Task: estimate the DFT-HSE06 result for Lu2ScAuO6 (P-1).
Answer: calculated band gap 3.5 eV

Task: estimate the DFT-PBEsol result for ordered Ta0.5Nb0.5N (Imm2).
Answer: calculated band gap 0.4 eV

Task: estimate the DFT-HSE06 result for ZrHf2GeO8 (Cmmm).
Answer: calculated band gap 4.2 eV

Q: What does HSE06+D3(BJ) give for C6H11NO5 (P1)?
A: The calculated band gap is 6.6 eV.

Experiment gives SrO (Fm-3m) at ambient pressure a band gap of 5.8 eV.
Q: What does DFT-HSE06 give for CsCl-type SrO (at 10 GPa)?
A: The calculated band gap is 4.3 eV.

Q: What does DFT-r2SCAN give for IrPb (Cmcm)?
A: The calculated band gap is 0.0 eV.

Q: What does DFT-HSE06 give for GaVF3 (Pm-3m) (+1% biaxial strain in the (001) plane)?
A: The calculated band gap is 1.8 eV.

Task: estimate the DFT-HSE06 result for ordered Mg0.5Zn0.5InSn (Ibam).
Answer: calculated band gap 0.0 eV